SrZnBiF in P4/nmm / HSE06 / E_f: -1.80 eV per atom